Computed values

| crystal | space group | system | theory | energy above the competing phase assemblage in the local-density approximation [meV/atom] |
|---|---|---|---|---|
| Ni12 P7 Sc2 | P-6, hexagonal | compare: mixture | LDA against the same mixture | -41 |
| YRh5 | P6/mmm | compare: mixture | LDA against the same mixture relaxed again | 107 |
| Ir1 Sb1 | P6_3/mmc, hexagonal | compare: mixture | LDA against the same mixture relaxed again | 112 |